Computed values

With r²SCAN, we obtain for the (001) surface of Mn2Al (I4/mmm) a F adsorption energy (r2SCAN) of -1.928 eV. Calculations on the (211) surface of Ti6CN2 (P42/mnm) with r²SCAN yield a WF of 3.41 eV. Calculations on AgMg2InTe4 (I-42m) with r²SCAN+rVV10 yield a density of 4.86 g/cm3, a formation energy with respect to competing phases of 9 meV atom⁻¹ and a cohesive energy of 3.10 eV/atom. With HSE06 with spin-orbit coupling where it matters, averaged at 300 K, over all directions, we obtain for CuCdAlS3 (Cm) an average hole effective mass (HSE06) of 0.85 m_e. With r²SCAN, we obtain for the (100) surface of TlGa7Al24N32 (Cm) an E_surf of 2.09 J m-2. Calculations on Ca₃Ga₂O₆ (P2₁/c) with GGA-PBEsol yield a shear modulus G of 34 GPa and a modulus of elasticity of 90 GPa. Calculations on In6TeO12 (R-3) with HSE06 with spin-orbit coupling where it matters, at 300 K yield an n-type DOS effective mass m_d* at the HSE06 level of 0.23 m_e. With a hydrogen-like model (on r²SCAN's band mass), we obtain for Sn_In in Mg₂InSbN₄ (Pmn2₁) (remark: a hydrogen-like estimate) a HSE06-calculated depth ΔE of the deepest defect level from the closer of E_c and E_v of 0.03 eV and a HSE06 tin donor ionization energy of 0.03 eV.